DFT results

| compound | case | functional | remark | result |
|---|---|---|---|---|
| clean Ru(0001) | reaction Hf(NO3)4 → HfN4O12* (with its ring open) at a full inhibitor layer of aniline (bound by aniline → C6H6N* + ½ H2; 1.9 per nm²), less one molecule per cell,, 1.57 nm² periodic slab model | rev-vdW-DF2//r²SCAN+rVV10 | not checked against measurements; from a constrained structure, not a true saddle | ETS relative to the separated reactants -3.38 eV |
| Hf2Si2O5N2 in the amorphous state | reaction Si-O + H2O → Si-OH + H-O of one molecule with one Si-O bond, for cleavage of one 1.62 Å bond chosen for its low transition- and final-state energies, with attack on Si bound to 3 O and 1 N, the leaving O bridging 2 Si at 132° | r²SCAN+rVV10 | barely checked against measurements; a learned potential made the glass; other bonds change too; probably about 0.2 eV too low, to judge by coupled cluster on molecules; the search is unsure in glasses with a metal; includes a lasting rearrangement of the glass | E(TS) − E(free molecule) − E(empty glass) 0.20 eV |
| a-Ta2O5 (4.7 OH/nm²) | reaction O-H* + MoO2Cl2 → O-MoOCl2(OH)* at a full inhibitor layer of trimethoxy(propyl)silane (bound by Si(nPr)(OMe)3 + H* → SiC5H13O2* + CH4O; 1.6 per nm²), 1.27 nm² periodic slab model | HSE06-D3(BJ)//r²SCAN+rVV10 | not checked against measurements; one patch of a glass that a learned potential made; the slab has a lower form | ETS relative to the separated reactants 0.29 eV; barrier height measured from the adsorbed state 1.38 eV; ΔETS, inhibited minus uninhibited surface, each at its best site 2.03 eV; reaction energy from the separated reactants to the adsorbed products -1.12 eV |
| a-SiO2 (4.1 OH/nm²) | reaction O-H* + HfI4 → O-HfI3* + HI at a full inhibitor layer of bis(dimethylamino)dimethylsilane (bound by SiMe2(NMe2)2 + H* → SiC4H12N* + C2H7N; 2.1 per nm²), 1.45 nm² periodic slab model | optB88-vdW//r²SCAN+rVV10 | not checked against measurements; one patch of a glass that a learned potential made; the slab has a lower form | ETS relative to the separated reactants -0.05 eV; barrier height measured from the adsorbed state 0.53 eV; ΔETS, inhibited minus uninhibited surface, each at its best site 0.82 eV; reaction energy from the separated reactants to the adsorbed products -0.20 eV; ΔE_rxn (separated reactants → separated products) -0.54 eV |
| non-crystalline RuO2 skin on Ru(0001) carrying 3.8 OH groups per nm² (native oxide of ruthenium, modelled) | reaction HfCl4 → HfCl3* + Cl* at a full inhibitor layer of aniline (bound by aniline + OH* → C6H6N* + H2O; 3.8 per nm²), 1.57 nm² periodic slab model | r²SCAN+rVV10 | not checked against measurements; one patch of a glass that a learned potential made; the top may be a constrained point on the way into the layer | ETS relative to the separated reactants 0.52 eV; ΔETS, inhibited minus uninhibited surface, each at its best site 2.72 eV |
| Cu2O(100) with bridging OH at an areal density of 5.6/nm², standing in for copper's native oxide | reaction Ru(PhEt)(Et-chd) → Ru(PhEt)* + Et-chd (Ru(PhEt)(Et-chd) = (1-ethyl-1,4-cyclohexadiene)(ethylbenzene)ruthenium), 1.43 nm² periodic slab model | r²SCAN+rVV10 | this method missed its lab check on barriers; a higher saddle may lie on the way; a lower path may exist | ETS relative to the separated reactants 1.28 eV |
| hydroxylated w-ZnO(0001) with 5.6 bridging OH nm⁻² | reaction O-H* + SiMe3(NMe2) → O-SiMe3* + HNMe2 (SiMe3(NMe2) = (dimethylamino)trimethylsilane), 1.08 nm² periodic slab model | r²SCAN+rVV10 | this method missed its lab check on barriers; a lower path may exist; the polar slab has an unscreened field | ETS relative to the separated reactants 0.04 eV |
| bare Cu(111) | reaction HfCp(NMe2)3 → C11H22HfN3* + H* (by C-H scission; HfCp(NMe2)3 = (cyclopentadienyl)tris(dimethylamido)hafnium) at a full inhibitor layer of diethyl sulfide (bound by Et2S → C4H9S* + ½ H2; 2.7 per nm²), 1.48 nm² cell | optB88-vdW//r²SCAN+rVV10 | not checked against measurements; an unconfirmed saddle | ETS relative to the separated reactants 0.49 eV; barrier height measured from the adsorbed state 1.44 eV; ΔETS, inhibited minus uninhibited surface, each at its best site 1.03 eV |
| clean Co(0001) | reaction CoCp2 → Co(C5H5)* + C5H5* (CoCp2 = bis(cyclopentadienyl)cobalt) at a full inhibitor layer of aniline (bound by aniline → C6H6N* + ½ H2; 2.0 per nm²), 1.47 nm² periodic slab model | optB88-vdW//r²SCAN+rVV10 | not checked against measurements; a surface atom is drawn up, over an unknown barrier; from a constrained structure, not a true saddle; the true top may be higher | ETS relative to the separated reactants 1.72 eV; ΔETS, inhibited minus uninhibited surface, each at its best site 2.55 eV |
| clean Mo(110) | reaction MoCl5 → MoCl4* + Cl* at a full inhibitor layer of acetylacetone (enol) (bound by Hacac → C5H7O2* + ½ H2; 3.3 per nm²), 1.54 nm² periodic slab model | optB88-vdW//r²SCAN+rVV10 | not checked against measurements; the top may be a constrained point on the way into the layer | ETS relative to the separated reactants -0.62 eV |
| clean W(110) | reaction Mo(NMe2)4 → Mo(NMe2)3* + NMe2* (Mo(NMe2)4 = tetrakis(dimethylamido)molybdenum) at a full inhibitor layer of (dimethylamino)trimethylsilane (bound by SiMe3(NMe2) → SiC5H14N* + ½ H2; 2.0 per nm²), less one molecule per cell,, 1.48 nm² periodic slab model | optB88-vdW//r²SCAN+rVV10 | not checked against measurements | ETS relative to the separated reactants -1.96 eV; barrier height measured from the adsorbed state 0.74 eV; ΔETS, inhibited minus uninhibited surface, each at its best site 2.21 eV; reaction energy from the separated reactants to the adsorbed products -2.28 eV |
| a-TiO2 (4.1 OH/nm²) | reaction O-H* + Ru(tmm)(CO)3 → O-Ru(CO)3(tmm·H)* (Ru(tmm)(CO)3 = tricarbonyl(trimethylenemethane)ruthenium) at a full inhibitor layer of (dimethylamino)trimethylsilane (bound by SiMe3(NMe2) + H* → SiC3H9* + C2H7N; 3.4 per nm²), less one molecule per cell,, 1.46 nm² periodic slab model | r²SCAN+rVV10 | not checked against measurements; one patch of a glass that a learned potential made | ETS relative to the separated reactants 0.10 eV; barrier height measured from the adsorbed state 0.70 eV; ΔETS, inhibited minus uninhibited surface, each at its best site -0.19 eV; reaction energy from the separated reactants to the adsorbed products -0.87 eV |
| bare TiN(100) | reaction [CH3O]* + Ru(EtCp)2 → EtCp* + [CH3O]Ru(EtCp)* (Ru(EtCp)2 = bis(ethylcyclopentadienyl)ruthenium) at a full inhibitor layer of trimethoxy(phenyl)silane (bound by SiPh(OMe)3 → SiC8H11O2* + CH3O*; 1.1 per nm²), less one molecule per cell,, 1.78 nm² cell | rev-vdW-DF2//r²SCAN+rVV10 | not checked against measurements; an unconfirmed saddle; its electronic state is in doubt | ETS relative to the separated reactants 1.74 eV; barrier height measured from the adsorbed state 2.82 eV |
| a-HfO2 (6.7 OH/nm²) | reaction O-H* + HfCl4 → O-HfCl3* + HCl at a full inhibitor layer of bis(dimethylamino)dimethylsilane (bound by SiMe2(NMe2)2 + H* → SiC4H12N* + C2H7N; 1.7 per nm²), 1.19 nm² periodic slab model | HSE06-D3(BJ)//r²SCAN+rVV10 | not checked against measurements; one patch of a glass that a learned potential made | ETS relative to the separated reactants -0.88 eV; barrier height measured from the adsorbed state 1.57 eV; ΔETS, inhibited minus uninhibited surface, each at its best site 0.89 eV |
| a-Al2O3 (7.2 OH/nm²) | reaction O-H* + MoO2Br2 → O-MoO2Br* + HBr at a full inhibitor layer of aniline (bound by aniline + OH* → C6H6N* + H2O; 4.5 per nm²), less one molecule per cell,, 1.11 nm² periodic slab model | HSE06-D3(BJ)//r²SCAN+rVV10 | not checked against measurements; from a constrained structure, not a true saddle; one patch of a glass that a learned potential made; the products lie above the transition state; the slab has a lower form | ETS relative to the separated reactants 0.25 eV; ΔETS, inhibited minus uninhibited surface, each at its best site 1.41 eV |
| OSG network (SiCOH) of composition Si27C18O45H54 with 1.5 silicon atoms per CH3 group | reaction Si-O + H2 → Si-H + H-O of one molecule with one Si-O bond, averaged over 3 representative bonds | r²SCAN+rVV10 | barely checked against measurements; the glass is a bond-switching model; probably about 0.2 eV too low, to judge by coupled cluster on molecules | E(TS) − E(free molecule) − E(empty glass) 2.71 eV; barrier height from the molecule's lowest-energy configuration adjacent to the bond 2.79 eV |
| W native oxide, modeled as a-WO3 with 4.1 OH/nm² | reaction [C4H12NSi]H* + Hf(NMe2)4 → [C4H12NSi]Hf(NMe2)3* + HNMe2 (Hf(NMe2)4 = tetrakis(dimethylamido)hafnium) at a full inhibitor layer of bis(dimethylamino)dimethylsilane (bound by SiMe2(NMe2)2 + 2 H* → SiC4H13N* + C2H7N; 2.0 per nm²), less one molecule per cell,, 1.46 nm² periodic slab model | r²SCAN+rVV10 | not checked against measurements; one patch of a glass that a learned potential made | ETS relative to the separated reactants -0.20 eV; barrier height measured from the adsorbed state 0.74 eV; reaction energy from the separated reactants to the adsorbed products -0.97 eV; ΔE_rxn (separated reactants → separated products) -0.21 eV |
| wz-CoO(0001) with 5.7 bridging OH nm⁻², as a model of the native oxide on cobalt | reaction [C4H9S]* + HfCl4 → Cl* + [C4H9S]HfCl3 at a full inhibitor layer of butanethiol (bound by BuSH + OH* → C4H9S* + H2O; 5.7 per nm²), less one molecule per cell,, 1.40 nm² periodic slab model | r²SCAN+rVV10 | not checked against measurements; from a constrained structure, not a true saddle; the constraint may raise the top; the products lie above the transition state | ETS relative to the separated reactants 0.29 eV |
| Si(111), with one H on each top Si atom | etch step (*Si)GeCl3 + H(g) → *Si• + GeHCl3(g) (H• breaking the last Ge-Si back bond, from the Ge side), 1.15 nm² cell | HSE06-D3(BJ)//r²SCAN+rVV10 with a CCSD(T) cluster correction | this method missed its lab check on barriers; semilocal DFT tends to lower or remove radicals' barriers; the saddle covers only a later part of the step | transition state energy with respect to the separated reactants 0.13 eV |
| NH2/NH-terminated amorphous Si3N4 (4.3 NH2/nm², 4.3 NH/nm²) | reaction [C7H5O2]* + MoCl5 → Cl* + [C7H5O2]MoCl4 at a full inhibitor layer of benzoic acid (bound by PhCOOH + NH2* → C7H5O2* + NH3; 4.3 per nm²), less one molecule per cell,, 1.16 nm² periodic slab model | optB88-vdW//r²SCAN+rVV10 | not checked against measurements; its edge-sharing tetrahedra may be unusually reactive; one patch of a glass that a learned potential made; the slab has a lower form | ETS relative to the separated reactants 1.27 eV; barrier height measured from the adsorbed state 2.12 eV; reaction energy from the separated reactants to the adsorbed products -0.46 eV; ΔE_rxn (separated reactants → separated products) 0.34 eV |
| H-precovered 4H-SiC(0001) surface with bilayer steps, bare only where the reaction needs open sites | reaction SiH2(g) + CH3* → CH2(SiH3)* (insertion in a surface bond) at a surface C atom at a step's edge, co-adsorbed H on an adjacent C, slab supercell with 2.62 nm² surface area per side | rev-vdW-DF2//r²SCAN+rVV10 | not checked against measurements; a structure isn't fully relaxed | ETS relative to separated reactants 0.31 eV |
| hydroxylated m-ZrO2(-111) with 4.5 bridging OH/nm² | reaction O-H* + Hf(NMe2)4 → O-Hf(NMe2)3* + HNMe2 (Hf(NMe2)4 = tetrakis(dimethylamido)hafnium) at a full inhibitor layer of bis(dimethylamino)dimethylsilane (bound by SiMe2(NMe2)2 + H* → SiC4H12N* + C2H7N; 2.3 per nm²), 1.33 nm² periodic slab model | optB88-vdW//r²SCAN+rVV10 | not checked against measurements; from a constrained structure, not a true saddle; the reference layer relaxed to a lower form | ETS relative to the separated reactants 4.83 eV; barrier height measured from the adsorbed state 5.59 eV; ΔETS, inhibited minus uninhibited surface, each at its best site 7.05 eV |